Simulation summary

crystal & space group & theory & mean distance from Ge to its 9 nearest neighbours [Å] \\
\hline
SnNb$_2$Zr$_2$Ge & Cmcm, no. 63 & DFT (r2SCAN) & 2.859 \\